Calculated properties

| Compound | Space group | Theory | Result |
|---|---|---|---|
| Li3HgN | Pm-3m | r2SCAN+rVV10 | mass per unit volume 6.00 g cm⁻³; energy relative to competing phases 68 meV per atom; E_coh 2.43 eV atom⁻¹; DOS at EF 0.05 per eV per atom |
| Be2AlAsSe2 | Pmn21 | r2SCAN+rVV10 | density of states effective mass of holes mdh 1.12 m_e; VB1–VB2 splitting at the VBM 1.01 eV; minimum energy spacing between the highest and second-highest valence bands near the band edge 0.60 eV |